DFT results

| formula | space group | case | experiment | theory | strong-absorption edge at α = 10 × 10⁴ cm⁻¹ [eV] | reflectance at 589 nm [%] | refractive index at 589 nm | optical constant k at λ = 589 nm | refractive index at 193 nm | optical constant k at λ = 193 nm |
|---|---|---|---|---|---|---|---|---|---|---|
| Mg₃S₂Se | P6₃mc | pressure: 2 GPa | - | HSE06 | 5.463 | 12.19 | 2.073 | 0.000 | 3.069 | 1.102 |
| thoreaulite (SnTa₂O₆) | - | - | refractive index 2.418 (at 589 nm, middle principal value) | PBEsol | 2.691 | 22.20 | 2.782 | 0.037 | 1.683 | 1.545 |
| Cs₄Au₂PBi | Amm2 | - | - | r2SCAN | 1.767 | 32.06 | 3.404 | 0.804 | 1.147 | 1.061 |
| In₂GaAlN₄ | Amm2 | [100] axis strained uniaxially by +1% | - | B3PW91 | 3.225 | 18.31 | 2.496 | 0.007 | 2.620 | 0.756 |
| CO₂ | P4₂/mnm | pressure: 8 GPa | CO2 (solid, Pa-3) at ambient pressure: refractive index 1.41 (at 589 nm) | HSE06+D3 | 9.520 | 5.331 | 1.600 | 0.000 | 1.750 | 0.000 |
| BaLaAgSe₃ | P2₁/m | - | - | HSE06 | 3.289 | 20.12 | 2.627 | 0.002 | 2.234 | 1.642 |
| Ga₄P₃Bi | I4̄2m | - | - | HLE17 | 1.899 | 39.08 | 4.115 | 0.925 | 1.359 | 2.364 |
| PbTiO₃ | R3̄c | - | PbTiO3 (tetragonal, P4mm): refractive index 2.75 (at 589 nm) | LAK | 3.205 | 23.09 | 2.850 | 0.000 | 2.241 | 1.729 |
| Al₂B₆N₅P₃ | P3m1 | [11̄00] axis strained uniaxially by -1% | - | r²SCAN0 | 5.076 | 17.81 | 2.460 | 0.000 | 3.095 | 0.520 |
| Sr2CdPBi | Cmc21 | on the lattice of Ca2CdPBi | - | HSE06 | 2.147 | 37.70 | 4.136 | 0.423 | 1.215 | 2.015 |
| Pb4Zr3O10 | I4/mmm | - | - | TASK | 3.827 | 16.25 | 2.350 | 0.000 | 2.550 | 1.319 |
| KBiTi2O6 | R3 | - | - | DSH | 5.418 | 14.70 | 2.244 | 0.000 | 3.205 | 1.494 |